{"formula": "IrCo2Si6", "sg": "P-3m1", "xc": "PBE", "electronic DOS in a window of about ±0.2 eV centered on the Fermi energy [states/eV per atom]": 0.313}
{"formula": "TiPt2Se6", "sg": "P-3m1", "case": "+1.2% (0001) biaxial strain", "xc": "PBE+D3(BJ)", "electronic DOS in a window of about ±0.2 eV centered on the Fermi energy [states/eV per atom]": 0.292, "total energy per atom referenced to zero strain [meV atom⁻¹]": 2.942, "direction-averaged in-plane stress σip (positive for tension) [GPa]": 1.906}
{"formula": "Re2AlB2", "sg": "Cmmm", "xc": "AM05", "electronic DOS in a window of about ±0.2 eV centered on the Fermi energy [states/eV per atom]": 0.306}
{"formula": "Nb2ZrO6", "sg": "Immm", "case": "-1.5% (001) biaxial strain", "xc": "PBEsol", "electronic DOS in a window of about ±0.2 eV centered on the Fermi energy [states/eV per atom]": 0.977}
{"formula": "SrCaRu2O6", "sg": "I-42m", "case": "+2% uniaxial strain along [100]", "xc": "SCAN", "electronic DOS in a window of about ±0.2 eV centered on the Fermi energy [states/eV per atom]": 0.763}
{"formula": "osbornite (TiN)", "case": "+1% (110) biaxial strain", "xc": "RPBE", "electronic DOS in a window of about ±0.2 eV centered on the Fermi energy [states/eV per atom]": 0.451, "⟨vF⟩ [10⁵ m/s]": 6.657, "total energy per atom referenced to zero strain [meV atom⁻¹]": 3.059, "direction-averaged in-plane stress σip (positive for tension) [GPa]": 5.251}
{"formula": "ordered SrW0.5Mo0.5O3", "sg": "Fm-3m", "xc": "PBEsol", "electronic DOS in a window of about ±0.2 eV centered on the Fermi energy [states/eV per atom]": 0.334}
{"formula": "CaTiCd4Sb4", "sg": "P2/m", "xc": "LDA", "electronic DOS in a window of about ±0.2 eV centered on the Fermi energy [states/eV per atom]": 0.495, "spin polarisation near the Fermi level [%]": 65.42, "maximum site-projected spin moment [μ_B]": 1.043}